First-principles data

calcium gold arsenide (CaAuAs) in P6_3/mmc, #194 | DFT-PBE | E_f: -0.9 eV atom⁻¹
rubidium gallium telluride (Rb3GaTe3) in C2/m, #12 | DFT-r2SCAN | E_f: -1.1 eV atom⁻¹